| Formula | Symmetry | Case | Method | Remark | Mean phonon-defect scattering rate from the mass change alone (1.5 THz) [ns⁻¹] | Mean phonon-defect scattering rate from the mass change alone (2 THz) [ns⁻¹] | Mean phonon-defect scattering rate from the mass change alone (3 THz) [ns⁻¹] | Mean phonon-defect scattering rate from the mass change alone (4 THz) [ns⁻¹] | Mean phonon-defect scattering rate from the mass change alone (6 THz) [ns⁻¹] | Mean phonon-defect scattering rate from the mass change alone (8 THz) [ns⁻¹] |
|---|---|---|---|---|---|---|---|---|---|---|
| zincblende BP | F-43m | Sb(B) center, 1 × 10²⁰ cm⁻³ defects in the +1 charge state, 1 unpaired electron each, excluding scattering by free carriers | r²SCAN + T-matrix and Boltzmann transport | this method missed its lab check on dopants that give free carriers; leaves out scattering by the defect's spin or reorientation | 0.54 | 2.1 | 22 | 310 | 120 | 75 |